First-principles data

tetragonal TlBCl4 [P-421c]
functional: r2SCAN+rVV10
effective mass of electrons in the (001) plane: 1.0 m0
me* along c: 0.94 m0

orthorhombic Na2ErWO4(PO4) [Ibca]
functional: r²SCAN
electron effective mass along a: 1.9 m0
me*[010]: 6.4 m0
me* along c: 9.9 m0

CaScSi3O8(OH) [P-1]
functional: r²SCAN
effective mass of electrons at an angle of 18° to the crystallographic b axis: 5.0 m0
electron mass 19° off the ab-plane normal: 9.3 m0

monoclinic RbPbCoCl5 [C2/c]
functional: r2SCAN+U+rVV10
me*[010]: 8.1 m0
effective electron mass at 9° to the a direction: 16 m0

monoclinic CsBiGeO4 [P21/m]
functional: r²SCAN
effective electron mass at 2° to the a direction: 0.75 m0
me*[010]: 1.2 m0
electron mass 2° off the ab-plane normal: 2.1 m0

monoclinic InIrSe3 [C2/m]
functional: r²SCAN
me* (10° from [101]): 0.22 m0
me*[010]: 0.30 m0
me* (11° from [10−1]): 0.54 m0

rhombohedral Na3Tl3PdO8 [R-3m]
functional: r²SCAN
effective mass of electrons in the (001) plane: 0.41 m0
me* along c: 0.46 m0

rhombohedral CsEr6CI12 [R-3]
functional: r2SCAN+rVV10
effective mass of electrons in the (001) plane: 3.5 m0
me* along c: 1.8 m0

tetragonal Ba3Ce2O5F2 [I4/mmm]
functional: r2SCAN+U
effective mass of electrons in the (001) plane: 0.63 m0
me* along c: 5.0 m0

tetragonal TlAlSe2 [I4/mcm]
functional: r2SCAN+rVV10
effective mass of electrons in the (001) plane: 0.42 m0
me* along c: 0.18 m0

Cs2RbHfOF5 [I4mm]
functional: r²SCAN
effective mass of electrons in the (001) plane: 0.51 m0
me* along c: 0.44 m0

triclinic In2CrF5 [P-1]
functional: r2SCAN+U
effective mass of electrons at an angle of 8° to the crystallographic b axis: 0.68 m0
me* (23° from [10−1]): 5.8 m0
electron mass 17° off the ab-plane normal: 11 m0

monoclinic Ca5(BO3)3F [Cm]
functional: r²SCAN
electron effective mass along a direction 7° from [001]: 0.49 m0
me*[010]: 0.70 m0
me* at 7° from the (100) plane normal: 0.71 m0

BaGaAs [P3m1]
functional: r2SCAN+rVV10
effective mass of electrons in the (001) plane: 0.27 m0
me* along c: 0.75 m0

tetragonal EuH2SiO4 [I-42d]
functional: r²SCAN
effective mass of electrons in the (001) plane: 0.43 m0
me* along c: 0.47 m0

triclinic CaHf15O31 [P1]
functional: r²SCAN
effective mass of electrons at an angle of 12° to the crystallographic b axis: 3.9 m0
electron effective mass along a direction 17° from [001]: 4.8 m0
me* at 17° from the (100) plane normal: 8.7 m0